Simulation summary

orthorhombic As2S5 in Fdd2
functional: r2SCAN+rVV10
hole mass (along a): 0.92 m_e
hole mass (along c): 1.1 m_e
hole mass (along b): 6.4 m_e

Tl3Nd2NpS6 in C2/m
functional: r2SCAN+rVV10
hole mass (along b): 3.4 m_e
hole mass (at 4° from a): 6.7 m_e

rhombohedral Cs3NaNp3S8 in R-3m
functional: r2SCAN+rVV10
hole mass (in the ab plane): 3.2 m_e
hole mass (along c): 17 m_e

monoclinic BaLaCuTe3 in P21/m
functional: r2SCAN+rVV10
hole mass (along b): 0.40 m_e
hole mass (at 6° from [101]): 5.2 m_e
hole mass (at 4° from [10−1]): 23 m_e

orthorhombic Cs2MnZrS4 in Fddd
functional: r2SCAN+rVV10
hole mass (along a): 1.3 m_e
hole mass (along c): 23 m_e

trigonal Cs2Sc2TeSe3 in P3m1
functional: r2SCAN+rVV10
hole mass (in the ab plane): 0.37 m_e

monoclinic Na2MgZrTe4 in P2/m
functional: r2SCAN+rVV10
hole mass (along b): 0.27 m_e
hole mass (along a): 0.41 m_e
hole mass (normal to the ab plane): 3.3 m_e

monoclinic TbWN3 in P21/m
functional: r²SCAN
hole mass (at 9° from the normal to the ab plane): 0.49 m_e
hole mass (along b): 1.2 m_e
hole mass (at 9° from a): 4.9 m_e